{"compound": "near-interface C interstitial in nitrided SiO2/4H-SiC on the polar faces", "system": "0.6 Å into the amorphous SiO2 from interface 2, the C face, (000-1), of 4H-SiC against nitrided SiO2, bonded to 1 C + 3 Si at charge +2, bonded to 1 C + 2 Si at charge -4", "method": "HSE06", "remark": "one site in one model; one charge is only metastable; includes a wider rearrangement of the stack; the defect moves or rebonds away from this site; this method missed its lab check", "0/-1 CTL referenced to the 4H-SiC VBM [eV]": 3.18, "E_CBM − ε(0/-1) in 4H-SiC [eV]": -0.05, "thermodynamic charge-state transition energy (0/-1) measured from the valence band top of amorphous SiO2 [eV]": 5.46, "(0/-1) charge transition level below the CBM of amorphous SiO2 [eV]": 2.01}